First-principles data

Calculations on zirconium iridium silicide (Zr2IrSi) (Amm2) with r2SCAN yield a zirconium 4d density of states at the Fermi energy per eV per zirconium atom of 0.88, an iridium 5d density of states at the Fermi energy per eV per iridium atom of 0.45 and a silicon 3p density of states at the Fermi energy per eV per silicon atom of 0.21.
Calculations on intermetallic ScRhIrZn (Pmmm) with r2SCAN yield an avg. Bader charge (Sc) of 1.59 e, an avg. Bader charge (Rh) of -0.80 e, an avg. Bader charge (Ir) of -1.18 e and an avg. Bader charge (Zn) of 0.39 e.
Calculations on C9H3Co2FO6 (C2/c) with r2SCAN+rVV10 yield a mean Co Bader volume of 9.4 Å3, a mean H Bader volume of 7.0 Å3, a mean C Bader volume of 8.8 Å3, a mean O Bader volume of 15.0 Å3 and a mean F Bader volume of 11.7 Å3.
Calculations on C4H7Al3FN2O12P3 (P-1) with r2SCAN+rVV10 yield an avg. Bader charge (F) of -0.91 e.
Calculations on C16H13BrO2 (P21) with r2SCAN+rVV10 yield an avg. Bader charge (C) of 0.10 e, an avg. Bader charge (H) of 0.07 e, an avg. Bader charge (O) of -1.20 e and an avg. Bader charge (Br) of -0.04 e.
Calculations on intermetallic Mg2Ag3Au4 (C2/m) with r2SCAN yield an unscreened Drude plasma frequency ħω_p of 7.20 eV, a minimum Drude plasma frequency over polarization directions of 6.91 eV, a −Re(ε)/Im(ε) at a wavelength of 633 nm of 2.8, a fraction of incident sunlight absorbed by an opaque specimen of 17 %, a luminous transmittance T_lum for a 10 nm thin film of 42 % and a spectral width of the indefinite-permittivity range of 0.00 eV.
With r2SCAN, we obtain for intermetallic Ca3Al2Sn2 (Immm) a shear modulus of elasticity of 30.2 GPa, an elastic modulus of 73.9 GPa, a Poisson's ratio (μ) of 0.22, a theoretical density of 3.47 g/cm^3, a bulk modulus under hydrostatic loading of 43.1 GPa and a universal anisotropy index (5G_V/G_R + K_V/K_R − 6) of 0.42.
With r2SCAN, we obtain for S4SbSc6 (Cmcm) a scandium 3d density of states at the Fermi energy per eV per scandium atom of 1.03, an antimony 5s density of states at the Fermi energy per eV per antimony atom of 0.007, an antimony 5p density of states at the Fermi energy per eV per antimony atom of 0.075 and a sulfur 3p density of states at the Fermi energy per eV per sulfur atom of 0.069.
Calculations on intermetallic Sc5Ag2 (Ibam) with r2SCAN yield a scandium 3d density of states at the Fermi energy per eV per scandium atom of 0.87 and a silver 4d density of states at the Fermi energy per eV per silver atom of 0.071.
Calculations on Cr2VTe6 (C2/m) with r2SCAN+rVV10 yield a theoretical density of 6.53 g/cm^3.
With r2SCAN, we obtain for intermetallic V2CoPd6 (Fmmm) a vanadium 3d density of states at the Fermi energy per eV per vanadium atom of 1.18, a cobalt 3d density of states at the Fermi energy per eV per cobalt atom of 0.91 and a palladium 4d density of states at the Fermi energy per eV per palladium atom of 0.33.
With r2SCAN, we obtain for NbCrPt6 (P4/mmm) a m(Nb) of 0.10 μ_B and a m(Cr) of 3.45 μ_B.
Calculations on intermetallic KNa2Bi (Fm-3m) with HSE06 yield a calculated E_g^dir of 0.54 eV and a calculated E_gap with SO coupling of 0.00 eV.
Calculations on Er3Co2Ge4 (C2/m) with r2SCAN yield an elastic constant C44 of 56.0 GPa, an elastic constant C55 of 53.7 GPa, an elastic constant C66 of 82.8 GPa, an elastic constant C15 of 6.8 GPa, an elastic constant C25 of 11.2 GPa and an elastic constant C35 of -18.4 GPa.
With r2SCAN+U, we obtain for KNiPO4 (Pna21) a ΔE_hull of 28 meV atom⁻¹ and a theoretical density of 3.26 g/cm^3.
Calculations on barium gold silicide (BaAu6Si) (R-3m) with r2SCAN yield a density of electronic states at ε_F of 0.35 per eV per atom.